At the RPBE ΔSCF on r²SCAN+rVV10 geometries level, a Sn atom (in C4H12N2Sn; bonded to 2 N, and to 4 Mo of the surface) of reacted Sn(NMe2)4 (split into C4H12N2Sn (on Mo) and 2 × C2H6N (on Mo)) on bare Mo(110) slab (adsorption density 0.89 nm⁻²) (remark: not checked against measurements; other products may be lower) shows a core-level Sn 3d5/2 binding-energy shift (relative to Sn bonded to 4 N in gaseous Sn(NMe2)4, after adding the adsorbate-free surface's work function) of -1.73 eV. According to r²SCAN ΔSCF on r²SCAN+rVV10 geometries, a surface Sn atom (bonded to 5 O, and to Cl of the adsorbate; 1.3 Å below the adsorbate-free surface's top heavy atom) beside the adsorbed product of the step HfCl4 → HfCl3* + Cl* on pristine rutile SnO2(110) (adsorption density 0.78 nm⁻²) (remark: its lab check passed, but had no case like this; the product may have lower forms) has a Sn 3d5/2 binding energy shift relative to the substrate peak of 0.22 eV, an initial-state Sn 3d5/2 chemical shift referenced to the substrate signal of 0.13 eV and a final-state (screening) contribution to the Sn 3d5/2 binding energy shift from the substrate line of 0.09 eV. At the r²SCAN ΔSCF on r²SCAN+rVV10 geometries level, a Sn atom (in C8H25N4Sn; bonded to 4 N, and to 2 O of the surface) of reacted Sn(NMe2)4 (turned into C8H25N4Sn (with H from the slab, on Hf and O)) on a-HfO2 functionalized with OH at 6.7 groups/nm² (adsorption density 0.84 nm⁻²) (remark: not checked against measurements; one small patch, and a learned potential made the glass; other products may be lower) shows a core-level Sn 3d5/2 binding-energy shift (relative to Sn bonded to 4 N in gaseous Sn(NMe2)4) of -0.34 eV, an initial-state part of the Sn 3d5/2 shift (relative to Sn bonded to 4 N in gaseous Sn(NMe2)4) of 0.55 eV and a final-state (screening) part of the Sn 3d5/2 shift (relative to Sn bonded to 4 N in gaseous Sn(NMe2)4) of -0.89 eV. According to r²SCAN ΔSCF on r²SCAN+rVV10 geometries, a Sn atom (in a molecule with no bond to the surface; bonded to 4 N) of intact adsorbed Sn(NMe2)4 on a-SiO2 functionalized with OH at 4.1 groups/nm² (adsorption density 0.69 nm⁻²) (remark: not checked against measurements; one small patch, and a learned potential made the glass; the surface is metastable, as it has a lower form; at best metastable, as a reacted form is lower) has a core-level Sn 3d5/2 binding-energy shift (relative to Sn bonded to 4 N in gaseous Sn(NMe2)4) of 0.92 eV, an initial-state part of the Sn 3d5/2 shift (relative to Sn bonded to 4 N in gaseous Sn(NMe2)4) of 1.50 eV and a final-state (screening) part of the Sn 3d5/2 shift (relative to Sn bonded to 4 N in gaseous Sn(NMe2)4) of -0.58 eV. At the r²SCAN ΔSCF on r²SCAN+rVV10 geometries level, a Sn atom (in C6H18N3Sn; bonded to 3 N, and to Ti of the surface) of reacted Sn(NMe2)4 (split into C6H18N3Sn (on Ti) and C2H6N (on Ti)) on bare TiN (100) substrate (adsorption density 0.86 nm⁻²) (remark: not checked against measurements; other products may be lower) shows a core-level Sn 3d5/2 binding-energy shift (relative to Sn bonded to 4 N in gaseous Sn(NMe2)4, after adding the adsorbate-free surface's work function) of -2.48 eV, an initial-state part of the Sn 3d5/2 shift (relative to Sn bonded to 4 N in gaseous Sn(NMe2)4, after adding the adsorbate-free surface's work function) of -0.51 eV and a final-state (screening) part of the Sn 3d5/2 shift (relative to Sn bonded to 4 N in gaseous Sn(NMe2)4, after adding the adsorbate-free surface's work function) of -1.97 eV. According to r²SCAN ΔSCF on r²SCAN+rVV10 geometries, a Sn atom (bonded to 2 Cl) of gaseous tin dichloride (SnCl2) (isolated molecule) has a core-level Sn 3d5/2 binding-energy shift (relative to Sn bonded to 4 C in gaseous SnMe4) of 2.95 eV, an initial-state part of the Sn 3d5/2 shift (relative to Sn bonded to 4 C in gaseous SnMe4) of 2.47 eV and a final-state (screening) part of the Sn 3d5/2 shift (relative to Sn bonded to 4 C in gaseous SnMe4) of 0.48 eV. At the r²SCAN ΔSCF on r²SCAN+rVV10 geometries level, a Sn atom (in C6H18N3Sn; bonded to 3 N) of reacted Sn(NMe2)4 (split into C6H18N3Sn (on Si) and C2H6N (on Si)) on clean Si(100)-p(2×2) with buckled dimers (adsorption density 0.85 nm⁻²) (remark: not checked against measurements; other products may be lower) shows a core-level Sn 3d5/2 binding-energy shift (relative to Sn bonded to 4 N in gaseous Sn(NMe2)4) of -0.02 eV, an initial-state part of the Sn 3d5/2 shift (relative to Sn bonded to 4 N in gaseous Sn(NMe2)4) of 1.50 eV and a final-state (screening) part of the Sn 3d5/2 shift (relative to Sn bonded to 4 N in gaseous Sn(NMe2)4) of -1.52 eV. At the PBEsol ΔSCF on r²SCAN+rVV10 geometries level, a Sn atom (bonded to 4 N) of gaseous tetrakis(dimethylamido)tin (Sn(NMe2)4) (isolated, in vacuum) shows a core-level Sn 3d5/2 binding-energy shift (relative to Sn bonded to 4 C in gaseous SnMe4) of 0.15 eV.